TlGaCl3F3 [P1] | r²SCAN+D3(BJ)-ATM (remark: doubtful: it includes the strain energy of another functional's geometry) | ΔE_mix vs. R3̄ TlGaF₆ and R3̄ TlGaCl₆: 35.17 meV per atom